First-principles data

According to r2SCAN+rVV10, a free-standing (100) film of 6 cation layers cut from body-centred tetragonal (P42/mnm) ZnO (indexed on a 5.5 × 5.5 × 3.3 Å cell, 2×1 cell, with 2 H2O taken up on each face per 36 Å² cell) (remark: not checked against measurements) has a mean metal–ligand bond distance ⟨d⟩ in metal layer 1 numbered from the surface and averaged over the two faces of 1.982 Å, a mean metal–ligand bond distance ⟨d⟩ in metal layer 2 numbered from the surface and averaged over the two faces of 1.969 Å and a mean metal–ligand bond distance ⟨d⟩ in metal layer 3 numbered from the surface and averaged over the two faces of 1.968 Å. At the r2SCAN+rVV10 level, a free-standing fluorite (Fm-3m) CeO2(111) slab with 6 cation layers (adsorbate-free (1 × 2) surface unit cell) (remark: not checked against measurements) shows a mean metal–ligand bond distance ⟨d⟩ in metal layer 1 numbered from the surface and averaged over the two faces of 2.342 Å, a mean metal–ligand bond distance ⟨d⟩ in metal layer 2 numbered from the surface and averaged over the two faces of 2.348 Å and a mean metal–ligand bond distance ⟨d⟩ in metal layer 3 numbered from the surface and averaged over the two faces of 2.350 Å. At the r2SCAN+rVV10 level, a free-standing (111) film of 10 cation layers cut from polar orthorhombic (Pca21) HfO2 (polar axis c, with 1 × (OH⁻ added on the positive face and H⁺ added on the negative face) per 45 Å² cell) (remark: not checked against measurements) shows a bond length averaged over cation layer 1 counting inward from the face toward which the polarization points of 2.135 Å, a bond length averaged over cation layer 2 counting inward from the face toward which the polarization points of 2.131 Å, a bond length averaged over cation layer 3 counting inward from the face toward which the polarization points of 2.132 Å, a bond length averaged over cation layer 4 counting inward from the face toward which the polarization points of 2.131 Å, a bond length averaged over cation layer 5 counting inward from the face toward which the polarization points of 2.131 Å and a bond length averaged over cation layer 6 counting inward from the face toward which the polarization points of 2.131 Å. At the r2SCAN+rVV10 level, a free-standing brookite TiO2 nanosheet with (111) faces and 4 cation layers (indices for (a, b, c) = (9.2, 5.4, 5.1) Å, 4 H2O(ads) per 74 Å² on each side) (remark: not checked against measurements) shows a mean metal–ligand bond distance ⟨d⟩ in metal layer 1 numbered from the surface and averaged over the two faces of 1.935 Å and a mean metal–ligand bond distance ⟨d⟩ in metal layer 2 numbered from the surface and averaged over the two faces of 1.942 Å.